Calculated properties

- cubic yttrium oxide, pair made of substitutional zirconium on the yttrium site and substitutional zirconium on the yttrium site, minimum-energy configuration at every charge state: r²SCAN (remark: the supercell may bias an open shell's anisotropy; not checked against measurements) min. slope of formation energy vs. (001) biaxial tensile strain across orientational variants of the defect, q = -1, EF = VBM 44 meV/%, largest (most positive) strain derivative of the formation energy among defect orientations, (001) biaxial tension, charge state -1, Fermi level at the valence band maximum 63 meV/%, strain derivative of the defect formation energy for uniaxial stress along [110] (tensile strain positive), charge state -1, EF at the VBM, minimum over defect orientations -13 meV/%, formation energy change per unit tensile strain under [110] uniaxial stress, highest value over orientations, q = -1, EF at the valence band maximum 48 meV/%
- monoclinic hafnium oxide, pair made of substitutional lutetium on the hafnium site and substitutional titanium on the hafnium site, minimum-energy configuration at every charge state: HSE06 (remark: the supercell may bias an open shell's anisotropy; not checked against measurements) dE_f/dε for biaxial strain in the (001) plane, tension positive, q = 0 -20 meV/%, strain coefficient of the formation energy for uniaxial stress along [100], tension positive, charge state q = 0 -21 meV/%